Crystal & System & Functional & Remark & Result \\
\hline
O-precovered Rh(111) (11.9 × 10¹⁴ O cm⁻²): H$_2$* → 2 H* & A = 1.01 nm² & RPBE//rev-vdW-DF2 & the reactant is unbound in this method, so this means little & activation barrier relative to the adsorbed reactant 0.21 eV \\
bond scission of adsorbed CH$_3$ that gives CH$_2$* and H* on molybdenum (110) & - & r2SCAN+rVV10//rev-vdW-DF2 & the same calculation in rev-vdW-DF2 missed its lab check & activation barrier relative to the adsorbed reactant 0.68 eV \\
the reaction NH3* → NH2* + H* on Ru(0001) precovered with 2.9 tmm per nm² & 1.02 nm² cell, tmm: trimethylenemethane & rev-vdW-DF2 & this method missed its lab check on clean surfaces' barriers & activation barrier relative to the adsorbed reactant 1.04 eV; E$_{TS}$ − E(separately adsorbed products) 1.43 eV; E$_{TS}$ − E(gas-phase reactant) 0.76 eV; E$_{TS}$(covered) − E$_{TS}$(clean), both relative to the gas phase 0.73 eV \\
the reaction Mo((CH3)3CN)* → Mo* + (CH3)3CN* on Mo/Si-terminated tetragonal MoSi2(110) & - & rev-vdW-DF2 & this method missed its lab check; the saddle is mainly another motion than the bond's breaking & activation barrier relative to the adsorbed reactant 0.34 eV \\
reaction Ta(cyclo[CCHCHCHCH])* → Ta* + cyclo[CCHCHCHCH]* on N-terminated ε-TaN(10-11) & - & RPBE//rev-vdW-DF2 & a much lower path may exist & activation barrier relative to the adsorbed reactant 2.61 eV \\
the reaction CCH2CH2CCCH2CHC* → CH2CCCH2CHC* + CH2C* on Ir(211) & - & rev-vdW-DF2 & this method missed its lab check & activation barrier relative to the adsorbed reactant 1.74 eV \\